compound  symmetry  method  remark  magnetic moment per atom [Bohr magnetons per atom]
LiPd6As  I4/mmm, #139  r2SCAN meta-GGA  -  0.00
Sr23Hf4VO32  Cmmm, #65  r²SCAN0  the magnetic order is undecided  0.05